Computed values

| Formula | Symmetry | Case | Method | Remark | Result |
|---|---|---|---|---|---|
| Ru | P63/mmc, #194 | constant hydrostatic P = −2 GPa, (0001)[1-100] shear, other σij relaxed, stress and strain referenced to the state under P alone | PBEsol | not checked against measurements | theoretical strength in shear τth (first local maximum of the Cauchy stress) 18.1 GPa; γ_eng at τ_peak 12.2 % |
| W | Im-3m, #229 | under (001)[100] shear, all other stress components relaxed | RPBE | the same calculation in r2SCAN missed its lab check | theoretical strength in shear τth (first local maximum of the Cauchy stress) 26.9 GPa |
| RuAl | Pm-3m | in shear on (001) along [100], other stresses relaxed | PBEsol | the same calculation in r2SCAN missed its lab check; in r2SCAN an instability sets in before the peak | theoretical strength in shear τth (first local maximum of the Cauchy stress) 23.5 GPa |
| Si | Fd-3m, #227 | periodically ordered alloy containing 1 Sn_Si per 32 Si lattice sites, Si31Sn (I-43m), uncharged cell, pure shear stress on (111) along [11-2], other stresses zero | r²SCAN | not checked against measurements; earlier instabilities weren't tested | theoretical strength in shear τth (first local maximum of the Cauchy stress) 8.70 GPa; γ_eng at τ_peak 31.5 %; relative change in theoretical shear strength compared with the undoped material -8.0 % |
| ZnO | P63mc, #186 | wurtzite, (11-22)[-1-123] shear, all other stress components relaxed | RPBE | the same calculation in r2SCAN missed its lab check | theoretical strength in shear τth (first local maximum of the Cauchy stress) 7.84 GPa |
| GaN | P63mc, #186 | wurtzite, (0001)[1-100] shear, all other stress components relaxed | PBEsol | the same calculation in r2SCAN missed its lab check | theoretical strength in shear τth (first local maximum of the Cauchy stress) 19.7 GPa |
| TiN | Fm-3m, #225 | under (001)[110] shear, all other stress components relaxed | r²SCAN | this method missed its lab check | theoretical strength in shear τth (first local maximum of the Cauchy stress) 36.4 GPa; normalized ideal shear strength τ_max/G 0.198 |
| GaAs | F-43m, #216 | periodically ordered alloy containing 1 Mg_Ga per 8 Ga lattice sites, Ga7MgAs8 (F-43m), uncharged cell, pure shear stress on (111) along [11-2], other stresses zero | RPBE | not checked against measurements; earlier instabilities weren't tested | theoretical strength in shear τth (first local maximum of the Cauchy stress) 4.14 GPa; γ_eng at τ_peak 30.2 %; relative change in theoretical shear strength compared with the undoped material -21.8 % |